Formula; System; Functional; Result
gaseous PCl2(NCO); -; PBE0-D3(BJ); "d_P-Cl (central atom-ligand bond) 2.050 Å; d_P-N (central atom-ligand bond) 1.681 Å; IAO partial charge of the central P atom 0.85 e; q_Bader(P), central atom 1.86 e"
gaseous PCl2; name: phosphorus dichloride; ωB97X-D3(BJ); "phosphorus–chlorine distance (centre to ligand) 2.029 Å; bond angle ∠(Cl–P–Cl) 102 °"
gaseous PCl2⁺; singlet, cation of: phosphorus dichloride; ωB97X-D3(BJ); "phosphorus–chlorine distance (centre to ligand) 1.933 Å; bond angle ∠(Cl–P–Cl) 105 °"
gaseous PCl2(SMe); -; PBE0-D3(BJ); "d_P-Cl (central atom-ligand bond) 2.068 Å; d_P-S (central atom-ligand bond) 2.079 Å; IAO partial charge of the central P atom 0.58 e; q_Bader(P), central atom 1.38 e"
gaseous PCl2I; -; PBE0-D3(BJ); "d_P-Cl (central atom-ligand bond) 2.049 Å; d_P-I (central atom-ligand bond) 2.451 Å; IAO partial charge of the central P atom 0.55 e; q_Bader(P), central atom 1.24 e"
gaseous PCl3; name: phosphorus trichloride; ωB97X-D3(BJ); "phosphorus–chlorine distance (centre to ligand) 2.039 Å; bond angle ∠(Cl–P–Cl) 100 °"